Simulation summary

We ran PBEsol on RhRbCs₂O₆ (space group Fm-3m, No. 225) and found that its atomic volume is 19 Å^3/atom.

We ran MACE-MPA-0 (machine-learned potential) on Pd₄NbTi (space group C2/m, No. 12) and found that its atomic volume is 16 Å^3/atom.

We ran r2SCAN on Zn₄Ag₄ScYSr₂ (space group C2/m, No. 12) (+1.12% shear deformation between [001] and [010]) and found that its mean nearest-neighbour distance is 2.813 angstrom, its shortest Ag–neighbor distance in the first coordination shell is 2.587 angstrom and its longest Ag bond length in the first coordination shell is 3.077 angstrom.

When AlVLa₂O₆ (space group P4/mmm, No. 123) is calculated with PBEsol, the v_t (polycrystal) is 4.065 km s⁻¹ and the Debye temperature Θ_D from the average sound velocity is 603.1 K.